Computed values

Q: What does GGA-PBEsol give for a neutral C interstitial in Ca2La2Ru in P4/mmm (30-atom cell)?
A: The density of states within about 0.4 eV of the Fermi level is 0.890 states/eV per atom.